First-principles data

RuCp2/Ir(111) adsorption system with no coadsorbates, coverage 0.98 per nm², intact
functional: r2SCAN+rVV10
remark: partly dissociated, with a bond stretched by over 18%; at best metastable, as a reacted form is lower in r2SCAN+rVV10
adsorption-induced deformation energy of the surface: 0.51 eV
adsorbate contribution to the deformation energy: 6.89 eV

bare, unpassivated (-111) surface of the monoclinic polymorph of ZrO2, F atom (bonded to Zr of the surface) of reacted SF4 (split into F3S (on O and Zr) and F (on Zr)), coverage 0.75 per nm²
functional: r2SCAN+rVV10
remark: other products may be lower
distance from adsorbate F to the bonded surface Zr atom: 1.93 angstrom
height along the surface normal, measured from the adsorbate-free slab's topmost heavy atom: 0.6 angstrom

As-vacancy defect near the interface between HfO2 and GaAs(110), 3.1 Å into the GaAs from interface 1, the upper (110) face of GaAs against HfO2, at a site bonded to 4 Ga
functional: DFT-HSE06
remark: one site in one model; the defect moves or rebonds away from this site; not converged with the cell's size; this method missed its lab check; includes rebonding
total mass-weighted displacement, -1/-3: 23.5 amu^½ Å

monoclinic HfO2 [P2_1/c, #14], Sn_Hf-N_i complex, charge +2, spin 1/2, about C1 symmetry, nucleus: O with 1 N at 1.37 Å and 3 Hf at 2.24 to 2.41 Å, 1.37 Å from the atom with the most spin
functional: DFT-HSE06
local p-channel spin population (PAW-sphere projection): 0.076 electrons

bare Cu(111), surface Cu atom (bonded to 9 Cu, and to Al of the adsorbate; 0.1 Å below the adsorbate-free surface's top heavy atom) beside intact adsorbed AlMeCl2, coverage 1.14 per nm²
functional: PBEsol ΔSCF on r2SCAN+rVV10 geometries
remark: its lab check passed, but had no case like this
Cu 2p3/2 BE (vs. E_F, one-point calibration to experiment): 932.94 eV
Cu 2p3/2 BE shift from the substrate signal: 0.13 eV

HfZrO4 [Pc, #7], C_O-F_O complex, polar orthorhombic phase, Hf and Zr in alternate (001) planes, charge -2, spin 1/2, on the O site with 1 Hf and 2 Zr at a mean 2.11 Å and the O site with 2 Hf and 2 Zr at a mean 2.19 Å, about C1 symmetry, nucleus: O with 2 Hf at 2.13 to 2.18 Å and 2 Zr at 2.14 to 2.18 Å, 2.18 Å from the atom with the most spin
functional: r2SCAN on HSE06 geometries
¹⁷O NQCC: -0.90 MHz
spin density integrated over the atom's Voronoi cell: 0.079 electrons

C replacing Si at the N-terminated TiN(111)/C54 TiSi2(001) coincidence interface, one solute atom per 1.38 nm², matched at 7:19 surface cells, rotated by 4.2°, TiN strained by -3.1% and -3.6%, with a the shortest axis and c the longest
functional: DFT-r2SCAN
remark: not checked against measurements; an idealized interface, with no sites tried inside the TiN; the solute relaxes over 1 Å off that site
segregation energy from its most stable form, off the lattice sites beside an empty Si site, in bulk TiSi2 (negative if bound) (most stable site): -2.74 eV

the gas-phase protolysis CuI + HN(CH3)2 → Cu(N(CH3)2) + HI
functional: ωB97M-V//ωB97X-D3(BJ)
remark: this method missed its lab check on transition metals' reaction enthalpies
molar reaction enthalpy Δ_rH at T = 298 K: 193.0 kJ mol⁻¹
Δ_rG(100 °C, 1 bar): 194.4 kJ mol⁻¹
Δ_rG(200 °C, 1 bar): 194.5 kJ mol⁻¹
Δ_rG(300 °C, 1 bar): 194.5 kJ mol⁻¹
Δ_rG(400 °C, 1 bar): 194.3 kJ mol⁻¹

gas-phase dissociative ionization e⁻ + GaCl(NEt2) → GaCl + NEt2⁺ (rearranged) + 2 e⁻
functional: CCSD(T)//ωB97X-D3(BJ)
remark: not checked against measurements
0 K thermochemical threshold energy: 6.02 eV

otherwise H-saturated Si(110) surface, gain peak (mostly the scissor of BH2 bonded to Si) in the infrared difference spectrum (after less before, reacting groups only, field normal to the surface, 20 cm-1 line width) of the step BH3(g) → BH2* + H* (at two bonded surface atoms (bare Si and bare Si)), 1.3 nm² cell
functional: r2SCAN+rVV10
remark: not checked against measurements; the product may have lower forms
increase in infrared intensity per cell (equivalent single line of the same height): 10 km/mol

TiO2:B,H (rutile, 1 B_Ti + 1 H_i in 16 f.u.), lowest arrangement found, stress-free, space group P1
functional: r2SCAN+rVV10
remark: not checked against measurements; the rutile cell can't hold a distortion that may lower it
oxygen character of the valence-band-edge states: 0.97
proportion of the conduction band edge derived from titanium states: 0.95
proportion of the conduction band edge derived from oxygen states: 0.05

a free-standing (110) film of 4 cation layers cut from rutile (P42/mnm) SnO2, 2×1 cell, with 4 HF taken up on each face per 43 Å² cell
functional: one-shot HSE06 on r2SCAN+rVV10 orbitals and geometries
remark: not checked against measurements; some molecules are loosely bound and turn easily; sensitive to the arrangement of H; the k-mesh can miss a band edge
electron affinity from the bulk CBM, averaged over both surfaces: 6.89 eV